Simulation summary

r²SCAN gives TaVNb$_2$O$_{10}$ (space group Cm) (remark: doubtful) an electron band mass of 0.64 m₀.
GLLB-SC predicts that BaSrHf2O6 (space group Pmm2) (P = 3 GPa) has an electron band mass of 0.54 m₀.
r²SCAN predicts that InGa$_2$BN$_4$ (space group P3m1) has an electron band mass of 0.20 m₀.
GGA-PBEsol gives ScGaO$_3$ (space group R32) (in the unit cell of InGaO$_3$) an electron band mass of 0.40 m₀.
GGA-PBEsol predicts that BIn$_2$N$_3$ (space group P3m1) has an electron band mass of 0.07 m₀.
GGA-PBE predicts that K$_2$AuYCl$_6$ (space group Fm-3m) (in the unit cell of K$_2$AuSbCl$_6$) (remark: doubtful) has an electron band mass of 0.41 m₀.
GGA-PBEsol predicts that TiGeN$_2$O (space group Cm) (under +4.5% shear between [001] and [010]) (remark: doubtful) has an electron band mass of 1.43 m₀.
LDA predicts that MgZnSSe (space group P3m1) has an electron band mass of 0.16 m₀.
rSCAN gives MgO (space group Fm-3m) (+3% uniaxial strain along [111]) an electron band mass of 0.34 m₀.
PBEsol+D3(BJ) gives HgBe3S2Se2 (space group Pmm2) an electron band mass of 0.23 m₀.
GGA-PBEsol gives a 2D form of lead selenide (-1.2% equibiaxial in-plane strain) an electron band mass of 0.11 m₀.
GGA-PBE predicts that TlGaSeTe (space group Fmmm) (-2% [100] uniaxial strain) has an electron band mass of 0.41 m₀.
r²SCAN predicts that yttrium oxytelluride (space group I4/mmm) ((001) plane strained biaxially by +1%) has an electron band mass of 1.62 m₀.
GGA-PBEsol predicts that SrCaMoWO$_8$ (space group I-4) ((001) plane strained biaxially by +3%) (remark: doubtful) has an electron band mass of 2.69 m₀.
PBE+D3 predicts that Li$_2$CdZnP$_2$ (space group R3m) (-4.5% [1-100] uniaxial strain) has an electron band mass of 0.10 m₀.
GGA-PBEsol gives Cs2AgBiIBr5 (space group I4mm) (at 2 GPa) an electron band mass of 0.26 m₀.